We ran VASP (PBEsol with hybrid band edges) on GaAs with 10^17.5 beryllium dopant atoms per cubic centimetre, synthesized at 550 °C with the anion share set to 0.5 and found that its common logarithm of the number of holes per cubic centimeter is 17.46, its acceptor energy level is 0.0202 eV, its base-10 logarithm of the equilibrium solubility in cm⁻³ is 19.41 and its thermodynamic supersaturation is -0.634 eV.
We ran our DFT code (r²SCAN) on MoS$_2$ with 10^20.6 niobium dopant atoms per cubic centimetre, synthesized at 900 °C with the anion share set to 0.8 and found that its common logarithm of the number of holes per cubic centimeter is 20.60, its acceptor energy level is 0.0980 eV and its thermodynamic supersaturation is -0.105 eV.
When germanium-doped BP containing 40 mol% BAs, with a dopant concentration of 10^16.8 cm⁻³, after growth in 10^−3 bar of hydrogen at 850 °C and anion share 0 followed by annealing at 575 °C is calculated with VASP (PBEsol with hybrid band edges), the common logarithm of the number of holes per cubic centimeter is 16.73, the base-10 logarithm of the equilibrium solubility in cm⁻³ is 17.41 and the thermodynamic supersaturation is -0.219 eV.
When boron-doped silicon grown at 1200 °C with a dopant concentration of 10^18.5 cm⁻³ is calculated with VASP (PBEsol), the common logarithm of the number of holes per cubic centimeter is 18.50, the acceptor energy level is 0.0263 eV, the log₁₀ of the concentration of compensating charges in cm⁻³ is 13.04 and the thermodynamic supersaturation is -0.553 eV.
When gallium-doped silicon grown at 650 °C with a dopant concentration of 10^19.8 cm⁻³ is calculated with our DFT code (r²SCAN), the common logarithm of the number of holes per cubic centimeter is 19.80 and the thermodynamic supersaturation is 0.0990 eV.
We ran VASP (PBEsol) on gallium-doped germanium grown at 750 °C with a dopant concentration of 10^20.5 cm⁻³ and found that its common logarithm of the number of holes per cubic centimeter is 20.50.
When boron-doped silicon grown at 1200 °C with a dopant concentration of 10^18 cm⁻³ is calculated with VASP (PBEsol with hybrid band edges), the common logarithm of the number of holes per cubic centimeter is 17.95, the acceptor energy level is 0.0274 eV and the thermodynamic supersaturation is -0.766 eV.
When GaSe with 10^17 cadmium dopant atoms per cubic centimetre, synthesized at 750 °C with the anion share set to 1 is calculated with HSE06 defect energies in mass action, the common logarithm of the number of holes per cubic centimeter is 15.79 and the log₁₀ of the concentration of compensating charges in cm⁻³ is 14.04.
When aluminum-doped 4H-SiC with a doping concentration of 10^17.9 cm⁻³, annealed at 1250 °C after growth at 1400 °C, an anion share of 1 and a hydrogen pressure of 10^−3 bar is calculated with HSE06 defect energies in mass action (remark: hydrogen from H2 or its compound with the anion, whichever gives it the lower chemical potential), the common logarithm of the number of holes per cubic centimeter is 16.98 and the thermodynamic supersaturation is -0.745 eV.
When MoTe$_2$ with 10^19.3 niobium dopant atoms per cubic centimetre, synthesized at 800 °C with the anion share set to 0.3 is calculated with HSE06 defect energies with mass action, the common logarithm of the number of holes per cubic centimeter is 18.76 and the thermodynamic supersaturation is -0.768 eV.
When SnSe with 10^18.64 sodium dopant atoms per cubic centimetre, synthesized at 283 °C with the anion share set to 1 is calculated with our DFT code (r²SCAN), the common logarithm of the number of holes per cubic centimeter is 19.31, the acceptor energy level is 0.00104 eV and the thermodynamic supersaturation is -0.223 eV.
When magnesium-doped GaAs with a dopant concentration of 10^17.3 cm⁻³, annealed at 600 °C after growth at 770 °C, an anion share of 0.37 and a hydrogen partial pressure of 10^−4 bar is calculated with HSE (33% exact exchange) defect energies in mass action, the common logarithm of the number of holes per cubic centimeter is 17.27 and the thermodynamic supersaturation is -0.516 eV.
We ran VASP (PBEsol) on GaSb with 10^19.62 beryllium dopant atoms per cubic centimetre, synthesized at 600 °C with the anion share set to 0.5 and found that its common logarithm of the number of holes per cubic centimeter is 19.66, its log₁₀ of the concentration of compensating charges in cm⁻³ is 14.32 and its thermodynamic supersaturation is -0.312 eV.
We ran our DFT code (r²SCAN) on 10^16.2 cm⁻³ Cd-doped CuGaSe$_2$ from growth at 525 °C, Cu share 0 and anion share 0 and found that its common logarithm of the number of holes per cubic centimeter is 20.12, its acceptor energy level is 0.0408 eV, its log₁₀ of the concentration of compensating charges in cm⁻³ is 19.14 and its thermodynamic supersaturation is -0.738 eV.
We ran our DFT code (r²SCAN) on ZnTe with 10^16.7 lithium dopant atoms per cubic centimetre, synthesized at 420 °C with the anion share set to 0.6 and found that its common logarithm of the number of holes per cubic centimeter is 16.78, its acceptor energy level is 0.0447 eV, its base-10 logarithm of the equilibrium solubility in cm⁻³ is 18.95 and its thermodynamic supersaturation is -0.590 eV.
We ran HSE (25% exact exchange in Si, 33% in Ge) defect energies in mass action on Ge_(1−x)Si_x (x = 37%) doped with 10^19.95 cm⁻³ Ga and grown at 800 °C and found that its common logarithm of the number of holes per cubic centimeter is 19.95, its base-10 logarithm of the equilibrium solubility in cm⁻³ is 20.31 and its thermodynamic supersaturation is -0.187 eV.